Simulation summary

| crystal | symmetry | case | method | remark | result | experiment |
|---|---|---|---|---|---|---|
| Sc2Ge2O5 | P-3m1 | - | SG4 | doubtful | mean clamped-ion dielectric constant 8.160; long-wavelength refractive index n_∞ averaged over polarisation directions 2.857 | - |
| Li2Lu2Pd2PbSi | R3m | - | DFT-PBEsol | doubtful | mean clamped-ion dielectric constant 23.15; long-wavelength refractive index n_∞ averaged over polarisation directions 4.812 | - |
| SrTaNO2 | P4mm | - | DFT-PBEsol | doubtful | mean clamped-ion dielectric constant 5.944; long-wavelength refractive index n_∞ averaged over polarisation directions 2.438 | - |
| InF3 | Pm-3m | at the lattice parameters of ScF3 | DFT-PBEsol | - | mean clamped-ion dielectric constant 2.100; long-wavelength refractive index n_∞ averaged over polarisation directions 1.449; signed birefringence (n_ε − n_ω) 0.000 | unstrained InF3 (R-3c): refractive index 1.453 (at 589 nm, only one index listed) |
| Ba3AsClBr2 | P4/mmm | - | DFT-PBEsol | doubtful | mean clamped-ion dielectric constant 5.695; long-wavelength refractive index n_∞ averaged over polarisation directions 2.386 | - |